DFT results

Ag3Ni2F7 [Cm, #8] by r2SCAN+U => maximum on-site magnetic moment 1.73 μB, volume magnetization μ0M 0.00 T, energy of the lowest non-ferromagnetic order relative to the ferromagnetic state -6.5 meV per magnetic atom
Ac2AlTiO6 [C2/m, #12] by r2SCAN+U => maximum on-site magnetic moment 0.68 μB, volume magnetization μ0M 0.09 T, energy of the lowest non-ferromagnetic order relative to the ferromagnetic state 1 meV per magnetic atom
WMoF6 [Pmna, #53] by r2SCAN+U => maximum on-site magnetic moment 1.74 μB, volume magnetization μ0M 0.00 T, energy of the lowest non-ferromagnetic order relative to the ferromagnetic state -35.4 meV per magnetic atom
KUAsS [P4/nmm, #129] by r2SCAN => maximum on-site magnetic moment 1.93 μB, volume magnetization μ0M 0.17 T, absolute value of the spin polarization at EF 100 %, energy of the lowest non-ferromagnetic order relative to the ferromagnetic state 20 meV per magnetic atom